Mn2Ru4Al3In3 [I4/mmm], on the lattice of Mn2Fe4Al3In3 | r2SCAN+rVV10 | density of states within about 0.4 eV of the Fermi energy: 0.806 states/eV per atom | DOS spin polarization near E$_F$: -34.78 % | largest atomic spin magnetic moment: 3.624 μ_B
Hf$_3$SeS$_2$ [Cmcm] | PBEsol | density of states within about 0.4 eV of the Fermi energy: 0.305 states/eV per atom | modulus of rigidity (Hill average): 95.97 GPa | E$_{VRH}$: 238.2 GPa | Γ-point frequency of the computational cell's topmost phonon branch: 328.3 cm-1 | energy of mixing ΔE$_{mix}$ (reference states: HfSe and HfS, both in space group P63/mmc): 18.39 meV/atom | VRH Poisson's ratio: 0.241
Sc$_4$Zn$_3$CdSn$_4$ [Imm2] | HSEsol | density of states within about 0.4 eV of the Fermi energy: 0.334 states/eV per atom
MnFeSi4 [P4/mmm] | HSE06 | density of states within about 0.4 eV of the Fermi energy: 0.172 states/eV per atom | DOS spin polarization near E$_F$: 35.12 % | largest atomic spin magnetic moment: 1.063 μ_B
HfPt$_4$Se$_9$Te [P3m1], +0.8% biaxial strain in the (0001) plane | LDA | density of states within about 0.4 eV of the Fermi energy: 0.294 states/eV per atom
Ba$_3$Mg$_3$Pd$_3$ZnCd$_2$ [Cm] | HSE12s | density of states within about 0.4 eV of the Fermi energy: 0.499 states/eV per atom | energy of mixing ΔE$_{mix}$ (reference states: BaMgPdZn and BaMgPdCd, both in space group R3m): 0.982 meV/atom
Hf$_3$Nb$_3$Pd$_2$ [Immm] | LDA | density of states within about 0.4 eV of the Fermi energy: 0.907 states/eV per atom
Mg2Y6Ga3Si [I4mm] | r2SCAN+SOC | density of states within about 0.4 eV of the Fermi energy: 0.604 states/eV per atom
TiMnAl$_2$ [P4/mmm] | LDA | density of states within about 0.4 eV of the Fermi energy: 0.755 states/eV per atom | DOS spin polarization near E$_F$: -17.33 % | largest atomic spin magnetic moment: 2.523 μ_B
CdMnSn [P4/nmm] | r2SCAN+rVV10 (remark: not the ground state) | density of states within about 0.4 eV of the Fermi energy: 0.513 states/eV per atom | largest atomic spin magnetic moment: 4.037 μ_B
W$_3$S$_8$O [Cmmm], at 2 GPa | r2SCAN+SOC | density of states within about 0.4 eV of the Fermi energy: 0.476 states/eV per atom
ordered Hf$_{0.75}$Zr$_{0.25}$Ge [Cm] | TM | density of states within about 0.4 eV of the Fermi energy: 0.363 states/eV per atom
Ga4Bi3Sb [P-43m] | HSE06 | density of states within about 0.4 eV of the Fermi energy: 0.040 states/eV per atom
ordered Ti$_3$Te$_{0.5}$Se$_{1.5}$ [Amm2] | LDA | density of states within about 0.4 eV of the Fermi energy: 0.703 states/eV per atom
BaPtAlIn [Cm] | HSE06 (remark: doubtful) | density of states within about 0.4 eV of the Fermi energy: 0.505 states/eV per atom
La$_4$GePTe$_2$ [P2/m] | AM05 | density of states within about 0.4 eV of the Fermi energy: 0.340 states/eV per atom
MgZnZr$_2$Rh$_2$ [Imma] | PBEsol | density of states within about 0.4 eV of the Fermi energy: 0.611 states/eV per atom | modulus of rigidity (Hill average): 57.74 GPa | E$_{VRH}$: 149.9 GPa | Γ-point frequency of the computational cell's topmost phonon branch: 327.3 cm-1 | energy of mixing ΔE$_{mix}$ (reference states: MgZrRh and ZnZrRh, both in space group P4/nmm): 4.808 meV/atom | VRH Poisson's ratio: 0.298
Si$_6$CSn$_3$Ge$_2$ [C2] | PBEsol | density of states within about 0.4 eV of the Fermi energy: 0.121 states/eV per atom | Γ-point frequency of the computational cell's topmost phonon branch: 635.2 cm-1 | energy of mixing ΔE$_{mix}$ (reference states: Si$_6$CGe$_5$ and Si$_6$CSn$_5$, both in space group C2): 50.61 meV/atom
C$_4$Nb$_7$Mo [P3m1] | HSE06 | density of states within about 0.4 eV of the Fermi energy: 0.312 states/eV per atom | energy of mixing ΔE$_{mix}$ (reference states: CMo$_2$ and CNb$_2$, both in space group P$\bar{3}$m1): -5.223 meV/atom
CoGe$_2$ [Cmce], -1.5% biaxial strain in the (100) plane | LDA | density of states within about 0.4 eV of the Fermi energy: 0.435 states/eV per atom | strain energy: 5.798 meV/atom | avg. in-plane stress (+ = tension): -4.687 GPa
FeCoNiPt [Pmmm] | HSE06 | density of states within about 0.4 eV of the Fermi energy: 0.302 states/eV per atom | DOS spin polarization near E$_F$: -46.64 % | largest atomic spin magnetic moment: 3.495 μ_B | energy of mixing ΔE$_{mix}$ (reference states: FeCoNi$_2$ and FeCoPt$_2$, both in space group P4/mmm): -48.80 meV/atom
Cu$_2$MnSbS$_4$ [I$\bar{4}$2m] | r2SCAN+rVV10 | density of states within about 0.4 eV of the Fermi energy: 0.274 states/eV per atom | DOS spin polarization near E$_F$: 31.51 % | largest atomic spin magnetic moment: 4.175 μ_B
Sr$_2$Ca$_2$Ru$_4$SiGe$_3$ [I4mm] | vdW-DF3-opt2 | density of states within about 0.4 eV of the Fermi energy: 0.462 states/eV per atom | energy of mixing ΔE$_{mix}$ (reference states: SrCaRu$_2$Ge$_2$ and SrCaRu$_2$Si$_2$, both in space group P4mm): -3.693 meV/atom
Ti2Ni3Pd3 [C222] | HSE06 | density of states within about 0.4 eV of the Fermi energy: 0.426 states/eV per atom | modulus of rigidity (Hill average): 80.42 GPa | E$_{VRH}$: 212.3 GPa | Γ-point frequency of the computational cell's topmost phonon branch: 256.5 cm-1 | energy of mixing ΔE$_{mix}$ (reference states: TiPd$_3$ and TiNi$_3$, both in space group I4/mmm): 42.63 meV/atom | VRH Poisson's ratio: 0.320